Relaxed structures from a DFT study of an ordered monolayer of the aminosilane C14H16F17NSi (O-H* + R-SiMe2(NMe2) → O-SiMe2R* + HNMe2, R = 1H,1H,2H,2H-perfluorodecyl) on hydroxylated monoclinic ZrO2(-111), with 4.5 bridging OH per nm²; 2.25 molecules per nm², 1 per cell

They can include metastable forms, forms that only their symmetry keeps from distorting, and reference structures, such as a clean host or a free molecule. Many lattices were held, and may come from another functional. Learned potentials proposed many of the starting structures, and made any amorphous part.

A slab (12 C, 17 F, 13 H, 26 O, 1 Si and 12 Zr atoms), relaxed in rev-vdW-DF2 with the first 15 atoms held:
81
Lattice="6.3199 3.705 0 -5.6504 3.705 0 0 0 48" pbc="T T F"
H 0.136 2.003 1
H 1.789 6.415 1.13
O -0.314 2.756 1.398
O -4.024 3.33 1.663
O 5.015 4.129 2.314
Zr -2.287 2.354 2.646
O -1.501 4.382 2.629
O 2.496 4.404 2.561
Zr 3.741 2.632 3.045
Zr 0.575 3.813 3.099
O 1.75 2.014 3.176
Zr 0.501 0.401 3.404
O 0.239 5.845 3.742
O -0.659 2.231 4.025
O -3.4 3.07 4.239
O 3.802 3.04 4.992
O 1.037 3.895 5.317
O 0.241 0.32 5.555
Zr -0.096 5.738 5.857
O -1.414 4.166 5.992
Zr -0.272 2.338 6.174
Zr -3.357 3.561 6.276
O -2.211 1.731 6.48
Zr 2.771 3.859 6.602
O 1.785 1.882 6.91
O 1.652 5.697 7.103
O 4.501 2.842 7.465
O -0.17 2.954 8.194
O -2.953 3.681 8.443
O 2.475 3.787 8.74
O 0.213 0.242 9.034
Zr 1.559 1.779 9.085
Zr 2.098 5.828 9.336
Zr 4.591 3.335 9.406
Zr -1.262 3.605 9.746
O -2.121 1.611 9.906
O 0.187 5.274 9.885
O -2.302 5.475 10.168
O 0.418 2.608 10.768
O -3.803 3.184 11.07
H 0.904 2.995 11.519
H -0.597 1.034 12.109
H -0.41 6.739 12.414
Si -4.276 3.29 12.642
H 1.585 4.602 12.645
C 5.9 3.861 12.748
H 2.689 1.665 13.09
H -2.02 3.884 13.378
C 2.046 5.256 13.412
C -3.01 4.356 13.518
H 3.075 4.889 13.57
H 5.592 4.121 13.774
F 0.465 2.978 14.139
H -3.183 4.447 14.6
H 0.219 5.6 14.569
C 1.223 5.168 14.707
C 1.036 3.74 15.163
F 2.251 3.163 15.468
H 1.707 5.719 15.533
F -1.424 1.808 15.842
F -1.022 4.314 16.222
F 0.655 1.214 16.354
C 0.104 3.555 16.399
C -0.359 2.078 16.662
F 5.157 3.242 17.461
F 0.761 4.022 17.507
F 3.384 4.502 17.921
C -0.793 1.801 18.14
C 4.663 4.207 18.293
F -1.53 2.859 18.588
F 0.329 1.677 18.907
F -2.389 5.573 18.902
C 4.642 3.632 19.752
C 3.44 2.657 20.004
F 0.162 6.671 19.975
F 2.315 3.399 20.209
F 4.549 4.667 20.638
F -1.067 4.504 21.021
C -2.037 5.416 21.236
F -3.201 4.763 21.449
F 3.92 2.432 22.339

A slab (12 C, 17 F, 13 H, 26 O, 1 Si and 12 Zr atoms), relaxed in rev-vdW-DF2 with the first 15 atoms held:
81
Lattice="6.3199 3.705 0 -5.6504 3.705 0 0 0 48" pbc="T T F"
H 0.136 2.003 1
H 1.789 6.415 1.13
O -0.314 2.756 1.398
O -4.024 3.33 1.663
O 5.015 4.129 2.314
Zr -2.287 2.354 2.646
O -1.501 4.382 2.629
O 2.496 4.404 2.561
Zr 3.741 2.632 3.045
Zr 0.575 3.813 3.099
O 1.75 2.014 3.176
Zr 0.501 0.401 3.404
O 0.239 5.845 3.742
O -0.659 2.231 4.025
O -3.4 3.07 4.239
O 3.801 3.047 4.991
O 1.036 3.894 5.314
O 0.242 0.32 5.554
Zr -0.097 5.737 5.858
O -1.416 4.166 5.995
Zr -0.268 2.335 6.163
Zr -3.358 3.556 6.28
O -2.208 1.733 6.486
Zr 2.766 3.866 6.603
O 1.793 1.879 6.91
O 1.65 5.697 7.102
O 4.495 2.85 7.46
O -0.149 2.968 8.172
O -2.961 3.669 8.463
O 2.481 3.794 8.745
O 0.209 0.249 9.044
Zr 1.57 1.784 9.084
Zr 4.583 3.332 9.397
Zr 2.092 5.838 9.38
Zr -1.232 3.607 9.715
O 0.168 5.262 9.819
O -2.138 1.619 9.963
O -2.295 5.463 10.17
O 0.429 2.615 10.758
O -3.971 3.182 11.149
H 0.257 1.941 11.442
H -1.905 1.345 12.605
H 2.315 1.703 12.834
Si -3.77 3.002 12.776
H -1.271 3.007 12.829
H 1.189 4.629 12.999
C -2.06 2.295 13.141
H 0.188 6.095 13.188
C 1.161 5.639 13.444
C -3.804 4.727 13.569
H 0.805 1.366 13.714
H -1.914 2.109 14.214
F 3.35 3.309 14.364
H 1.205 5.527 14.54
H -2.021 4.403 14.798
C -3.038 4.813 14.899
C 2.758 2.54 15.362
F 1.521 3.098 15.624
H -3.54 4.25 15.705
F -1.149 0.79 16.109
F 3.068 5.074 16.542
F -0.866 5.699 16.497
C 3.641 2.74 16.631
C 4.08 4.225 16.895
F 2.954 2.273 17.72
F -1.492 3.084 17.681
F 0.286 1.853 18.194
C 4.469 4.528 18.38
C -1.004 2.134 18.535
F 5.204 3.485 18.862
F 3.325 4.649 19.114
F 0.36 4.493 19.154
C -1.022 2.725 19.987
F -2.203 3.383 20.175
C 0.165 3.712 20.258
F 1.292 2.984 20.495
F -0.941 1.699 20.885
F -1.017 5.568 21.236
C -0.045 4.666 21.478
F 1.11 5.33 21.712
F -0.37 3.951 22.58

A slab (12 C, 17 F, 13 H, 26 O, 1 Si and 12 Zr atoms), relaxed in rev-vdW-DF2 with the first 15 atoms held:
81
Lattice="6.3199 3.705 0 -5.6504 3.705 0 0 0 48" pbc="T T F"
H 0.136 2.003 1
H 1.789 6.415 1.13
O -0.314 2.756 1.398
O -4.024 3.33 1.663
O 5.015 4.129 2.314
Zr -2.287 2.354 2.646
O -1.501 4.382 2.629
O 2.496 4.404 2.561
Zr 3.741 2.632 3.045
Zr 0.575 3.813 3.099
O 1.75 2.014 3.176
Zr 0.501 0.401 3.404
O 0.239 5.845 3.742
O -0.659 2.231 4.025
O -3.4 3.07 4.239
O 3.783 2.999 5.003
O 1.027 3.88 5.318
O 0.247 0.311 5.549
Zr -0.103 5.736 5.874
Zr -0.255 2.316 6.147
O -1.398 4.171 6.12
Zr -3.362 3.527 6.284
O -2.231 1.733 6.401
Zr 2.778 3.864 6.616
O 1.808 1.848 6.929
O 1.642 5.68 7.097
O 4.571 3.011 7.473
O -0.223 2.68 8.183
O -3.068 3.604 8.511
O 2.455 3.722 8.752
Zr 1.517 1.726 9.104
O 0.018 5.152 9.424
Zr 2.041 5.711 9.45
Zr 4.543 3.275 9.462
O 0.254 0.161 9.558
Zr -1.257 3.545 9.674
O -2.173 1.622 9.975
O -2.36 5.393 10.233
O 0.439 2.739 10.78
H 0.985 3.436 11.216
O 1.825 5.437 11.428
H -0.637 0.539 12.062
H 4.597 2.8 12.252
C 5.443 3.367 12.69
H -3.332 4.044 12.923
Si 1.303 5.962 12.901
H 0.106 3.868 13.567
H -2.729 2.582 13.735
C -3.601 3.258 13.653
H 5.068 3.749 13.655
H 1.837 3.816 13.996
C 0.946 4.465 13.963
F -2.248 5.546 14.54
H 0.916 0.91 14.95
C -3.894 3.902 15.015
H 0.688 4.738 14.998
C -2.686 4.666 15.518
H -4.156 3.151 15.779
F -1.635 3.802 15.787
F 4.72 3.08 16.375
F 1.751 2.72 16.552
C 2.728 1.789 16.812
C 3.981 2.537 17.393
F 3.229 4.787 17.641
F -3.388 4.644 17.78
F -0.888 5.336 18.051
C 3.611 3.699 18.38
F -0.354 0.365 18.605
F -1.326 2.752 18.955
F 2.566 3.308 19.163
C 4.802 4.114 19.317
C -1.669 1.848 19.917
F -2.975 2.049 20.269
F 4.875 3.216 20.342
F 0.298 4.178 20.642
F 0.456 1.537 20.985
C -0.776 2.098 21.18
C -0.559 3.611 21.515
F -1.738 4.277 21.476
F -1.364 1.509 22.258
F -0.04 3.718 22.758
